DFT results

## HgCd2O3 (Imm2)
DFT-r2SCAN results
enthalpy of formation: -0.85 eV per atom

## Ca₂Ni₄AlSi₃ (P4̄m2, tetragonal)
DFT-r2SCAN results
enthalpy of formation: -0.60 eV per atom

## Fr₂LiMoF₆ (Fm3̄m, cubic)
r2SCAN+U results
enthalpy of formation: -2.95 eV per atom

## ZnFe2V3O11 (P-1)
r2SCAN+U results
enthalpy of formation: -2.10 eV per atom

## Sr2CaV2O8 (R-3m)
DFT-r2SCAN results
enthalpy of formation: -3.09 eV per atom

## SrTiPd₂ (P4/mmm, tetragonal)
DFT-r2SCAN results
enthalpy of formation: -0.48 eV per atom

## Ca₃In₂ (P4₂/mnm, tetragonal)
DFT-r2SCAN results
enthalpy of formation: -0.50 eV per atom

## C₁₄H₉N₃O₃ (P2₁, monoclinic)
r2SCAN+rVV10 results
enthalpy of formation: -0.04 eV per atom

## Rh₄Ir (I4/m, tetragonal)
DFT-r2SCAN results
enthalpy of formation: -0.02 eV per atom

## Y₂IrCu (Fm3̄m, cubic)
DFT-r2SCAN results
enthalpy of formation: -0.60 eV per atom

## K3La3HfSe8 (R-3m)
r2SCAN+rVV10 results
enthalpy of formation: -1.96 eV per atom

## Ba₂Pt₃CuGa₄ (P4̄m2, tetragonal)
DFT-r2SCAN results
enthalpy of formation: -0.73 eV per atom

## SrCaNi (P2₁/m, monoclinic)
r2SCAN+rVV10 results
enthalpy of formation: 0.02 eV per atom

## TiW (Fd3̄m, cubic)
DFT-r2SCAN results
enthalpy of formation: -0.02 eV per atom

## AgAu₆Zn₅ (Cmmm, orthorhombic)
DFT-r2SCAN results
enthalpy of formation: -0.20 eV per atom

## La₃Au₈Sn₃ (C2/m, monoclinic)
DFT-r2SCAN results
enthalpy of formation: -0.69 eV per atom

## LaIrAuSn2 (P21/m)
DFT-r2SCAN results
enthalpy of formation: -0.72 eV per atom

## Ba(O2)5 (P4/mmm)
r2SCAN+rVV10 results
enthalpy of formation: -0.45 eV per atom

## La₃Ga (Pm3̄m, cubic)
DFT-r2SCAN results
enthalpy of formation: -0.31 eV per atom

## C₁₈H₁₃FO₂ (P2₁, monoclinic)
r2SCAN+rVV10 results
enthalpy of formation: -0.17 eV per atom

## CaPd5Bi2 (I4/mmm)
DFT-r2SCAN results
enthalpy of formation: -0.37 eV per atom

## MnNi₁₄As (P4/mmm, tetragonal)
DFT-r2SCAN results
enthalpy of formation: -0.06 eV per atom

## KAcCdSe3 (P21/m)
r2SCAN+rVV10 results
enthalpy of formation: -1.57 eV per atom

## Ba₂SrThTe₇ (Imm2, orthorhombic)
r2SCAN+rVV10 results
enthalpy of formation: -1.52 eV per atom